Simulation summary

formula & system & method & remark & barrier height ΔE‡ above the adsorbed pre-reaction complex [eV] & energy of the transition state with respect to the infinitely separated reactants [eV] & reverse activation energy [eV] \\
\hline
α-SiO2 (quartz) (10-10) with 7.6 vicinal Si–OH per nm² & etch step (*O)3SiF + HF(g) → (*O)2SiF2 + *OH (HF breaking the Si-O back bond, with a neighbouring group of the surface as the proton's relay), supercell cross-section 1.31 nm² & rev-vdW-DF2//r²SCAN+rVV10 & r2SCAN+rVV10 missed its lab check on barriers & 1.70 & 1.05 & 1.39 \\